DFT results

## C* on O-precovered, Al/Co-terminated CoAl(110) (6.6 O/nm²), 0.91 nm² surface supercell
rev-vdW-DF2 results
net Bader charge on the adsorbate: -1.31 e
work function change on adsorption: 0.04 eV
highest harmonic wavenumber of the adsorbate: 671 cm-1

## the gas-phase protolysis Ru(EtCp)(dmpd) + HI → Ru(dmpd)I + EtCpH, EtCpH: 1-ethylcyclopentadiene, dmpd: 2,4-dimethylpentadienyl
ωB97X-D3(BJ) results
reaction entropy at 298 K and 1 bar: 59.9 J/(mol K)
zero-point contribution to the reaction enthalpy: 8.6 kJ/mol